LDA+U run on PtO₂ (space group P3̄m1), using the NiO₂ cell parameters (remark: doubtful: it relaxed to a cell whose proportions differ from the given one's by over 8%; without LO-TO splitting) finished: highest zone-center phonon = 646 cm-1 [experimental value: unstrained PtO2 (α, P-3m1): highest zone-centre phonon 560 cm⁻¹ (Eg, highest of Raman-active modes only, Raman scattering)]